First-principles data

crystal  symmetry  case  theory  shortest I-Ni interatomic distance [angstrom]  shortest I-Al interatomic distance [angstrom]  off-center displacement of I from the vacancy at the nearest ideal Al site [angstrom]  I displacement from the center of the nearest Ni vacancy [angstrom]
cubic NiAl (nickel monoaluminide)  Pm-3m  I interstitial migration, at rest I takes a site of Al and pushes that atom out, at the highest saddle for diffusion in three dimensions, I next to 8 Ni and 6 Al, host Al/Ni displaced off the lattice sites  r2SCAN  2.47  2.70  0.21  2.6